Computed values

Compound & Space group & Method & Calculated largest gap near E$_F$ [eV] & Calculated energy gap between occupied and unoccupied states [eV] \\
\hline
orthorhombic Cd$_2$GaTaP$_4$ & Pmm2, No. 25 & r²SCAN+D3(BJ) & 0.335 & 0.335 \\
α-RbAlF$_4$ & P4/mbm, No. 127 & HSE06@PBE & 9.148 & 9.148 \\